Calculated properties

| Crystal | Symmetry | Case | Method | Remark | Result |
|---|---|---|---|---|---|
| CGa4O4 | No. 82 | +0.5% axial strain in the [110] direction | r²SCAN | - | E_strained − E_unstrained 0.128 meV atom⁻¹; tension-positive uniaxial stress 0.635 GPa |
| Ba2O6PbSn | No. 12 | +2% axial strain in the [100] direction | r²SCAN | - | E_strained − E_unstrained 3.544 meV atom⁻¹; tension-positive uniaxial stress 3.767 GPa |
| Ba4CuPt2Sb4Zn | No. 44 | -1% axial strain in the [001] direction | PET-OMat-S (machine-learned potential) | - | E_strained − E_unstrained 0.604 meV atom⁻¹; tension-positive uniaxial stress -0.585 GPa |
| Ba2CuFO2 | No. 166 | under biaxial strain of +2% in the (0001) plane, other dimensions fixed | r²SCAN+D3(BJ)-ATM | - | E_strained − E_unstrained 7.177 meV atom⁻¹; avg. in-plane stress (+ = tension) 2.588 GPa |
| Mn2NiPt9 | P-3m1 | +0.8% biaxial strain in the (0001) plane | HSE06 | doubtful | E_strained − E_unstrained 2.134 meV atom⁻¹; avg. in-plane stress (+ = tension) 2.852 GPa |
| CGeSi10 | No. 156 | (0001)-plane biaxial strain: -3% | MACE-MPA-0 (machine-learned potential) | - | E_strained − E_unstrained 18.52 meV atom⁻¹; avg. in-plane stress (+ = tension) -5.217 GPa |
| Al4As3P | No. 25 | -3% axial strain in the [001] direction | PET-MAD-S 1.6 (machine-learned potential) | - | E_strained − E_unstrained 4.566 meV atom⁻¹; tension-positive uniaxial stress -2.113 GPa |
| As2CaO8Pt | No. 12 | (001)-plane biaxial strain: +1% | r²SCAN | - | E_strained − E_unstrained 1.006 meV atom⁻¹; avg. in-plane stress (+ = tension) 1.240 GPa |
| CuAu-ordered CuInSe2 | - | under biaxial strain of +3% in the (001) plane, other dimensions fixed | r²SCAN | - | E_strained − E_unstrained 16.50 meV atom⁻¹; avg. in-plane stress (+ = tension) 3.488 GPa |
| Si5CGe4 | R3m | -3% uniaxial strain along [0001], other dimensions held | SevenNet-l3i5 (machine-learned potential) | - | E_strained − E_unstrained 10.36 meV atom⁻¹; tension-positive uniaxial stress -5.745 GPa |
| Bi2NbTa | No. 25 | (010)-plane biaxial strain: +1% | r²SCAN | - | E_strained − E_unstrained 1.315 meV atom⁻¹; avg. in-plane stress (+ = tension) 0.858 GPa |
| RbSc2Cl7 | Cmmm | -3% biaxial strain in the (001) plane | PET-OMat-S (machine-learned potential) | - | E_strained − E_unstrained 14.68 meV atom⁻¹; avg. in-plane stress (+ = tension) -3.111 GPa |